[r2SCAN molecular dynamics] H-terminated Ge(111) (one H per surface Ge atom), recoil ejection of H from the surface, kick along the outward normal to the H atom, which has 1 H-Ge bond to the surface and is outermost, 1.25 nm² cell at 0 K, one trajectory after a recoil of 3.255 eV: rise of the H (at 2.29 fs) = 0.53 Å, rise of the H (at 5.38 fs) = 1.05 Å, rise of the H (at 10.11 fs) = 1.57 Å, rise of the H (at 15.75 fs) = 2.01 Å
[r2SCAN molecular dynamics] β-phase Si3N4(0001) with Si–H at 6.0 per nm² and NH at 6.0 per nm², recoil ejection of H from the surface, kick along the outward normal to the H atom, which has 1 H-N bond to the surface and lies 0.37 Å below the highest atom, 1.50 nm² cell at 0 K, one trajectory after a recoil of 5.23 eV: rise of the H (at 1.84 fs) = 0.53 Å, rise of the H (at 4.6 fs) = 1.03 Å, rise of the H (at 10.62 fs) = 1.54 Å, rise of the H (at 18.39 fs) = 2.05 Å, rise of the H (at 26.32 fs) = 2.56 Å, rise of the H (at 34.43 fs) = 3.06 Å